amorphous InGaZnO4 with a low mass density of 5.24 g cm⁻³, In atom (neighbours O at 2.06, 2.08, 2.16, 2.16 and 2.23 Å; nearest metal In at 3.21 Å; 4.41 Å from the defect) at an O vacancy (charge +1; the missing O was bonded to 1 In and 2 Zn; nearest metals Zn at 2.0 Å, In at 2.2 Å, Zn at 2.9 Å, Ga at 3.1 Å and Ga at 3.3 Å) / r²SCAN (remark: a learned potential made the glass; it may ionize in a larger cell; this form is never the stable one in HSE06) / net s spin on the atom (in its PAW sphere) 0.008 electrons / net p spin on the atom (in its PAW sphere) 0.000 electrons / net d spin on the atom (in its PAW sphere) 0.000 electrons